[DFT (PBEsol)] hexagonal La3Rh2In3 [P-62m, hexagonal], (10-10) face, 19.8 Å thick layer: work function = 2.7 eV
[DFT (PBEsol)] CoNi4 [I4/m], (100) surface, 8.2 Å film: work function = 4.7 eV
[DFT (PBEsol)] SnGeTe3, In substituting for Ge (In_Ge) in a sheet, 1/6 substitution: work function = 4.8 eV
[r2SCAN meta-GGA] tetragonal Sc4Ru3Fe [I4/mmm, tetragonal], (100) face, 11.2 Å thick layer: work function = 4.0 eV
[DFT (PBEsol)] hexagonal SrRhAs [P6_3/mmc, hexagonal], (11-20) face, 6.2 Å thick layer: work function = 3.2 eV
[DFT (PBEsol)] Ca2Ag, (10-10) film, about 7 Å thick, with La for the outermost Ca: work function = 2.9 eV
[rev-vdW-DF2] La2PtPd2 [Immm], (001) surface, 12.1 Å film: work function = 2.5 eV
[r2SCAN meta-GGA] cubic LiNbIrAl [F-43m, cubic], (110) face, 8.6 Å thick layer: work function = 3.6 eV
[HSE12s] MoPt2Si2Ge, (010) film, about 9 Å thick (on the ordered crystal's own axes), with Ni for the outermost Si: work function = 4.6 eV
[DFT (PBEsol)] TiTe4, (110)-oriented film, thickness t ≈ 14 Å: work function = 4.3 eV
[r2SCAN+rVV10] YNi4ZnSn2 [R-3m], (11-20) surface, 10.5 Å film: work function = 4.4 eV
[DFT (PBEsol)] Y3CoTe [P21/m], (110) surface, 13.8 Å film: work function = 3.2 eV
[BLYP] Y3AgAl3Ge2 [P-62m], (10-10) surface, 18.1 Å film: work function = 2.6 eV
[r2SCAN meta-GGA] triclinic NiCO5 [P1, triclinic], two-dimensional crystal, N = 2 layers (remark: doubtful: the run may have ended in a false, metastable or unconverged electronic or spin state): work function = 5.1 eV
[HSE06 hybrid DFT] Y6In3O2 [I4/mmm], (101) surface, 13.7 Å film: work function = 2.6 eV
[r2SCAN meta-GGA] tetragonal V5Cr4Zn [P4/mmm, tetragonal], (110) face, 4.1 Å thick layer: work function = 4.7 eV